DFT results

According to DFT (PBE), intermetallic Sc3Cu2Be13 [P6/mmm, hexagonal] has a magnetic moment per atom of 0.00 Bohr magnetons per atom.